DFT results

a single Cu adatom on Ti(0001) under 3% of biaxial compression by GGA-PBEsol (remark: the program warned about an electronic state; the clean slab's structure differs between functionals) → distance to the nearest Ti atom (at the easiest hop's saddle) 2.46 Å, height above the clean surface's outermost atom (at the easiest hop's saddle) 1.47 Å, magnitude of its Hirshfeld spin moment (at the easiest hop's saddle) 0.00 μB